Computed values

r2SCAN+rVV10 predicts that a free-standing (011) film of 8 cation layers cut from polar orthorhombic (Pca21) HfO2 (polar axis c, at -3% biaxial strain, bare) (remark: not checked against measurements; it may have no barrier to the lower form; only metastable) has a vacuum level difference between the polar faces (positive minus negative) of -1.51 eV.